First-principles data

With PET-OMat-S (machine-learned potential), we obtain for InScPBr in P4mm (remark: doubtful: it includes the strain energy of another functional's geometry) a ΔEf of -0.77 eV per atom. Calculations on Co₂Cu in I4/mmm with GGA-PBEsol (remark: doubtful: it includes the strain energy of another functional's geometry) yield a ΔEf of 0.13 eV per atom.